Computed values

Formula; Symmetry; System; Method; Remark; Result
MgTa2N4; Cmcm; electrons; r2SCAN with spin–orbit coupling; The undoped crystal's own electrons and holes change the coefficient by 10 μV/K or more up to 10¹⁸ per cm³ at 900 K, and the second set's often at heavier doping and lower temperature too. Those values hang on the gap, and on giving electrons and holes the same relaxation time. r2SCAN usually makes a gap too narrow. HSE06 gives these bands a gap of 1.29 eV; "absolute Seebeck coefficient S(T = 600 K) at doping level N = 1e+18 cm⁻³ -573 μV K⁻¹; absolute Seebeck coefficient S(T = 600 K) at doping level N = 1e+19 cm⁻³ -377 μV K⁻¹; absolute Seebeck coefficient S(T = 600 K) at doping level N = 1e+20 cm⁻³ -189 μV K⁻¹; absolute Seebeck coefficient S(T = 600 K) at doping level N = 1e+21 cm⁻³ -64 μV K⁻¹"
calcium cadmium antimonide CaCd₂Sb₂; P3̄m1; electrons; r2SCAN with spin–orbit coupling; The undoped crystal's own electrons and holes change the coefficient by 10 μV/K or more up to 10¹⁸ per cm³ at 600 K and up to 10¹⁹ at 900 K, and the second set's often at heavier doping and lower temperature too. Those values hang on the gap, and on giving electrons and holes the same relaxation time. r2SCAN usually makes a gap too narrow. HSE06 gives these bands a gap of 0.56 eV; "absolute Seebeck coefficient S(T = 600 K) at doping level N = 1e+18 cm⁻³ -394 μV K⁻¹; absolute Seebeck coefficient S(T = 600 K) at doping level N = 1e+19 cm⁻³ -337 μV K⁻¹; absolute Seebeck coefficient S(T = 600 K) at doping level N = 1e+20 cm⁻³ -177 μV K⁻¹; absolute Seebeck coefficient S(T = 600 K) at doping level N = 1e+21 cm⁻³ -58 μV K⁻¹"
Cu₂BeGeS₄; I4̄2m; holes; HSE06 with spin–orbit coupling; -; "absolute Seebeck coefficient S(T = 600 K) at doping level N = 1e+18 cm⁻³ 632 μV K⁻¹; absolute Seebeck coefficient S(T = 600 K) at doping level N = 1e+19 cm⁻³ 435 μV K⁻¹; absolute Seebeck coefficient S(T = 600 K) at doping level N = 1e+20 cm⁻³ 244 μV K⁻¹; absolute Seebeck coefficient S(T = 600 K) at doping level N = 1e+21 cm⁻³ 102 μV K⁻¹"
KBrF4; I4/mcm; holes; HSE06 with spin–orbit coupling; The holes are so heavy that they may hop rather than move in bands, which the calculation assumes; "absolute Seebeck coefficient S(T = 600 K) at doping level N = 1e+18 cm⁻³ 852 μV K⁻¹; absolute Seebeck coefficient S(T = 600 K) at doping level N = 1e+19 cm⁻³ 654 μV K⁻¹; absolute Seebeck coefficient S(T = 600 K) at doping level N = 1e+20 cm⁻³ 455 μV K⁻¹; absolute Seebeck coefficient S(T = 600 K) at doping level N = 1e+21 cm⁻³ 252 μV K⁻¹"
KAgF4; I4/mcm; electrons; HSE06 with spin–orbit coupling; The electrons are so heavy that they may hop rather than move in bands, which the calculation assumes; "absolute Seebeck coefficient S(T = 600 K) at doping level N = 1e+18 cm⁻³ -810 μV K⁻¹; absolute Seebeck coefficient S(T = 600 K) at doping level N = 1e+19 cm⁻³ -612 μV K⁻¹; absolute Seebeck coefficient S(T = 600 K) at doping level N = 1e+20 cm⁻³ -414 μV K⁻¹; absolute Seebeck coefficient S(T = 600 K) at doping level N = 1e+21 cm⁻³ -215 μV K⁻¹"
cadmium beryllium selenide CdBeSe₂; Pna2₁; electrons; HSE06 with spin–orbit coupling; -; "absolute Seebeck coefficient S(T = 600 K) at doping level N = 1e+18 cm⁻³ -373 μV K⁻¹; absolute Seebeck coefficient S(T = 600 K) at doping level N = 1e+19 cm⁻³ -187 μV K⁻¹; absolute Seebeck coefficient S(T = 600 K) at doping level N = 1e+20 cm⁻³ -59 μV K⁻¹"
Ag2CuPO4; P1; holes; HSE06 with spin–orbit coupling; -; "absolute Seebeck coefficient S(T = 600 K) at doping level N = 1e+18 cm⁻³ 751 μV K⁻¹; absolute Seebeck coefficient S(T = 600 K) at doping level N = 1e+19 cm⁻³ 553 μV K⁻¹; absolute Seebeck coefficient S(T = 600 K) at doping level N = 1e+20 cm⁻³ 356 μV K⁻¹; absolute Seebeck coefficient S(T = 600 K) at doping level N = 1e+21 cm⁻³ 167 μV K⁻¹"
RbLaO2; R-3m; electrons; r2SCAN with spin–orbit coupling; -; "absolute Seebeck coefficient S(T = 600 K) at doping level N = 1e+18 cm⁻³ -639 μV K⁻¹; absolute Seebeck coefficient S(T = 600 K) at doping level N = 1e+19 cm⁻³ -441 μV K⁻¹; absolute Seebeck coefficient S(T = 600 K) at doping level N = 1e+20 cm⁻³ -248 μV K⁻¹; absolute Seebeck coefficient S(T = 600 K) at doping level N = 1e+21 cm⁻³ -91 μV K⁻¹"